{"compound": "ZrCuSrS3", "space_group": "Cmcm, orthorhombic", "method": "r²SCAN", "4d-projected local density of states at the Fermi level per eV per strontium atom": 0.11, "3d-projected local density of states at the Fermi level per eV per copper atom": 0.057, "4d-projected local density of states at the Fermi level per eV per zirconium atom": 1.48, "3p-projected local density of states at the Fermi level per eV per sulfur atom": 0.086}
{"compound": "Zn3Pt4Ni", "space_group": "I4/mmm, tetragonal", "method": "r²SCAN", "3d-projected local density of states at the Fermi level per eV per nickel atom": 0.88, "5d-projected local density of states at the Fermi level per eV per platinum atom": 0.24, "3d-projected local density of states at the Fermi level per eV per zinc atom": 0.007}